First-principles data

Formula & Case & Method & Remark & Result \\
\hline
a-InGaO (In:Ga = 1:1) & mean spectrum of 8 random O atoms, defect-free quenched configuration #6, spectral broadening 1 eV, measured ZnO peak used as the energy calibration standard & LAK with a full core hole on r²SCAN geometries & such values missed their lab check; a learned potential made the glass & O K-edge XANES onset energy at σ = 0.25 Mb 531.95 eV; intensity-weighted mean energy of the O K-edge absorption (528–548 eV) 538.40 eV; E$_{peak}$ (O K-edge XAS, peak 1 of 2) 534.1 eV; position of the 2nd of 2 oxygen K-edge absorption peaks 536.4 eV \\
a-InZnO (In:Zn = 1:5) & O atom (neighbours Zn at 1.94 Å (which has 4 O), Zn at 2.00 Å (4 O), Zn at 2.09 Å (5 O), In at 2.17 Å (5 O)), defect-free quenched configuration #2, spectral broadening 1 eV, measured ZnO peak used as the energy calibration standard & r²SCAN with half a core hole & such values missed their lab check; a learned potential made the glass & O K-edge XANES onset energy at σ = 0.25 Mb 531.29 eV; intensity-weighted mean energy of the O K-edge absorption (528–548 eV) 538.87 eV; E$_{peak}$ (O K-edge XAS, peak 1 of 3) 533.9 eV; position of the 2nd of 3 oxygen K-edge absorption peaks 537.0 eV; energy of the 3rd of 3 absorption maxima at the oxygen K edge 541.0 eV \\
a-InGaO (In:Ga = 2:1) & O atom (of a hydroxyl; neighbours In at 2.22 Å (which has 5 O), Ga at 2.22 Å (6 O), In at 2.43 Å (6 O); H at 0.971 Å; 0.97 Å from the defect) at interstitial H (charge +1; as a hydroxyl; nearest metals In at 2.6 Å, Ga at 2.6 Å, In at 2.7 Å, In at 2.8 Å and In at 3.5 Å), broadening width 1 eV, energies corrected to reproduce the experimental peak in ZnO & r²SCAN with a full core hole & such values missed their lab check; a learned potential made the glass & O K-edge XANES onset energy at σ = 0.25 Mb 533.16 eV; intensity-weighted mean energy of the O K-edge absorption (528–548 eV) 538.95 eV; O K-edge absorption peak energy (single peak) 535.3 eV \\
amorphous 1:1:2 indium-gallium-zinc oxide & O atom (of those within 4 Å) whose 1s level changes most at an O vacancy (charge 0) & r²SCAN with half a core hole & such values missed their lab check; a learned potential made the glass; some sites may ionize in a larger cell; some sites aren't minima in HSE06; some sites include a lasting rearrangement of the glass & arithmetic mean of the oxygen K-edge onsets of 32 sites (defined at 0.25 Mb, 1 eV spectral broadening, energy axis calibrated with the measured ZnO peak) 531.78 eV; lowest O K-edge XAS onset energy among 32 sites (at a cross section of 0.25 Mb, broadened by 1 eV, aligned to the experimental ZnO peak) 530.56 eV; 32-site maximum of the O K-shell photoabsorption threshold E$_{th}$ (0.25 Mb crossing, 1 eV smearing, calibrated to the experimental ZnO peak position) 532.74 eV; O K-edge NEXAFS onset scatter (1σ, N = 32 sites) 0.52 eV; mean O K-edge onset energy of the 4 sites coordinated by 2 Ga and 1 Zn (at a cross section of 0.25 Mb, 1 eV broadening, aligned to the experimental ZnO peak) 532.30 eV; mean O K-edge onset energy of the 3 sites coordinated by 1 Ga and 3 Zn (at a cross section of 0.25 Mb, 1 eV broadening, aligned to the experimental ZnO peak) 532.27 eV \\
amorphous 2:3:1 indium-gallium-zinc oxide & O atom (neighbours Ga at 1.84 Å (which has 5 O), Ga at 1.86 Å (5 O), Zn at 1.94 Å (5 O)), defect-free quenched configuration #1, spectral broadening 1 eV, measured ZnO peak used as the energy calibration standard & r²SCAN with half a core hole & such values missed their lab check; a learned potential made the glass & O K-edge XANES onset energy at σ = 0.25 Mb 532.74 eV; intensity-weighted mean energy of the O K-edge absorption (528–548 eV) 539.39 eV; E$_{peak}$ (O K-edge XAS, peak 1 of 3) 535.1 eV; position of the 2nd of 3 oxygen K-edge absorption peaks 540.8 eV; energy of the 3rd of 3 absorption maxima at the oxygen K edge 543.5 eV \\
amorphous In-Ga oxide (In:Ga = 1:5) & O atom (neighbours Ga at 1.82 Å (which has 4 O), In at 2.12 Å (6 O), In at 2.20 Å (6 O)), defect-free, quenched sample 7, 1 eV broadening, energy scale calibrated to ZnO's measured peak & LAK with a full core hole on r²SCAN geometries & such values missed their lab check; a learned potential made the glass & O K-edge XANES onset energy at σ = 0.25 Mb 531.91 eV; intensity-weighted mean energy of the O K-edge absorption (528–548 eV) 538.60 eV; E$_{peak}$ (O K-edge XAS, peak 1 of 4) 533.6 eV; position of the 2nd of 4 oxygen K-edge absorption peaks 536.2 eV; energy of the 3rd of 4 absorption maxima at the oxygen K edge 539.0 eV; oxygen K-edge absorption peak energy (4th of 4 peaks) 544.3 eV \\
a-GaZnO (Ga:Zn = 1:2) & O atom (neighbours Ga at 1.85 Å (which has 4 O), Zn at 1.92 Å (4 O), Zn at 1.94 Å (4 O)), defect-free quenched configuration #1, spectral broadening 1 eV, measured ZnO peak used as the energy calibration standard & r²SCAN with half a core hole & such values missed their lab check; a learned potential made the glass & O K-edge XANES onset energy at σ = 0.25 Mb 532.08 eV; intensity-weighted mean energy of the O K-edge absorption (528–548 eV) 539.07 eV; E$_{peak}$ (O K-edge XAS, peak 1 of 3) 536.2 eV; position of the 2nd of 3 oxygen K-edge absorption peaks 537.9 eV; energy of the 3rd of 3 absorption maxima at the oxygen K edge 541.7 eV \\
a-InZnO (In:Zn = 5:1) & O atom (neighbours In at 2.11 Å (which has 5 O), In at 2.13 Å (6 O), In at 2.30 Å (5 O), In at 2.38 Å (6 O); 1.7 Å from the defect) at an O vacancy (charge +2; the missing O was bonded to 3 In; nearest metals In at 2.0 Å, In at 2.3 Å, In at 2.7 Å, In at 3.2 Å and In at 3.3 Å), broadening width 1 eV, energies corrected to reproduce the experimental peak in ZnO & LAK with a full core hole on r²SCAN geometries & such values missed their lab check; a learned potential made the glass & O K-edge XANES onset energy at σ = 0.25 Mb 531.35 eV; intensity-weighted mean energy of the O K-edge absorption (528–548 eV) 537.99 eV; E$_{peak}$ (O K-edge XAS, peak 1 of 4) 532.8 eV; position of the 2nd of 4 oxygen K-edge absorption peaks 537.6 eV; energy of the 3rd of 4 absorption maxima at the oxygen K edge 540.6 eV; oxygen K-edge absorption peak energy (4th of 4 peaks) 545.6 eV \\